Simulation summary

We ran RPBE//rev-vdW-DF2 on CCCH(O)O* dissociation into HCOO* and C2* on Ir(100) and found that its Ea from the adsorbed reactant is 0.12 eV.
We ran rev-vdW-DF2 on the elementary step Ti(CH3)Cl* ⟶ TiCl* + CH3* on Al3Ti(110) (Al termination) precovered with 5.7 Al(CH3)/nm² (supercell area of 1.4 nm²) (remark: this method missed its lab check on clean surfaces' barriers; the layer has a lower arrangement that the search missed; the saddle has no imaginary mode on a rigid slab; the search may have missed a lower arrangement of the layer) and found that its Ea from the adsorbed reactant is 0.69 eV and its change in apparent activation energy relative to the clean surface, both measured from the gas phase is -0.18 eV.
When the reaction Ru(CH3)Cp(CO)2* → Ru(CH2)Cp(CO)2* + H* on Ru(0001) precovered with 1.9 (Cp) per nm² (supercell area of 1.59 nm²) is calculated with RPBE//rev-vdW-DF2 (remark: the reactant is unbound in this method, so this means little), the Ea from the adsorbed reactant is 0.61 eV.
When the reaction Zr(CH3)Cp2* → ZrCp2* + CH3* on Si-terminated ZrSi2(021) (axes c < a < b) is calculated with RPBE//rev-vdW-DF2, the Ea from the adsorbed reactant is 0.43 eV.
When the dissociation of adsorbed TaBr5 into adsorbed TaBr4 and Br on the I-covered, Si-terminated TaSi2(10-12) surface (6.5 I nm⁻²) (supercell area of 1.53 nm²) is calculated with optB88-vdW//rev-vdW-DF2 (remark: the same calculation in rev-vdW-DF2 missed its lab check on clean surfaces' barriers; the surface itself rearranges; an adsorbed state may be short-lived; the layer rearranges into a higher form than its reference, and a lower one may exist; the search may have missed a lower arrangement of the layer; only an estimate, as no saddle converged), the Ea from the adsorbed reactant is 1.62 eV.
We ran rev-vdW-DF2 on the reaction CH3CCH2* → CH2CCH2* + H* on Mo/Si-terminated tetragonal MoSi2(110) (remark: this method missed its lab check) and found that its Ea from the adsorbed reactant is 0.25 eV.
When the reaction Ni(EtCp)* → Ni* + (EtCp)* on Al-terminated NiAl(100) is calculated with r2SCAN+rVV10//rev-vdW-DF2 (remark: the same calculation in rev-vdW-DF2 missed its lab check), the Ea from the adsorbed reactant is 1.74 eV.
We ran RPBE//rev-vdW-DF2 on the surface reaction CCCHC(C)O* → CCCHCC* + O* over θ-CuAl2(101) (Al/Cu termination) (remark: the surface itself rearranges; a much lower path may exist) and found that its Ea from the adsorbed reactant is 1.44 eV.